Calculated properties

DFT (PBE) run on tetragonal WP(110) slab [I4₁md], 5.7 Å film finished: electronic density of states near the Fermi level (within about 0.2 eV) = 0.768 states/eV per atom
DFT-LDA run on TiGeSi [C2/c] finished: electronic density of states near the Fermi level (within about 0.2 eV) = 0.370 states/eV per atom
DFT (PBEsol) run on NiAg2Cu3 [C2/m] finished: electronic density of states near the Fermi level (within about 0.2 eV) = 0.449 states/eV per atom
DFT (PBEsol) run on rock-salt TaC [Fm-3m], (110) surface, 14.1 Å film finished: electronic density of states near the Fermi level (within about 0.2 eV) = 0.392 states/eV per atom
r2SCAN+rVV10 run on tetragonal GdC₂(110) slab, 5.2 Å film (remark: not the ground state) finished: electronic density of states near the Fermi level (within about 0.2 eV) = 0.272 states/eV per atom, electron spin polarization in an energy window around EF = 2.46 %, largest local spin magnetic moment μ_spin = 6.772 μB
DFT (PBEsol) run on orthorhombic GaAl₂As₃ [Immm] finished: electronic density of states near the Fermi level (within about 0.2 eV) = 0.469 states/eV per atom
DFT (PBE) run on TiSb2, (101) film, about 11 Å thick finished: electronic density of states near the Fermi level (within about 0.2 eV) = 0.609 states/eV per atom
PBE+SOC run on K, (001) film, about 8 Å thick finished: electronic density of states near the Fermi level (within about 0.2 eV) = 0.881 states/eV per atom
DFT-LDA run on 1T-TiTe₂ [P3̄m1], sheet, 3 layers finished: electronic density of states near the Fermi level (within about 0.2 eV) = 0.504 states/eV per atom
DFT (PBE) run on tetragonal CoNi₂Si₆(100) slab [I4/mmm], 7.6 Å film finished: electronic density of states near the Fermi level (within about 0.2 eV) = 0.278 states/eV per atom
DFT (PBEsol) run on B2 AlRu(110) slab [Pm3̄m], 8.5 Å film finished: electronic density of states near the Fermi level (within about 0.2 eV) = 0.875 states/eV per atom
DFT (PBEsol) run on trigonal CoAgSb₂ [P3̄m1] finished: electronic density of states near the Fermi level (within about 0.2 eV) = 0.663 states/eV per atom, average vF = 4.564 10⁵ m/s
DFT (PBEsol) run on trigonal Mg₂Pb(101̄0) slab [P3̄m1], 5.9 Å film finished: electronic density of states near the Fermi level (within about 0.2 eV) = 0.345 states/eV per atom
r2SCAN meta-GGA run on orthorhombic Th₂CoN₃(100) slab [Immm], 7.0 Å film finished: electronic density of states near the Fermi level (within about 0.2 eV) = 0.255 states/eV per atom, electron spin polarization in an energy window around EF = -2.72 %
rev-vdW-DF2 run on rhombohedral RuIr(112̄0) slab [R3̄m], 6.7 Å film finished: electronic density of states near the Fermi level (within about 0.2 eV) = 1.334 states/eV per atom
r2SCAN+SOC run on WC-type NbN [P-6m2], (11-20) surface, 7.3 Å film finished: electronic density of states near the Fermi level (within about 0.2 eV) = 0.523 states/eV per atom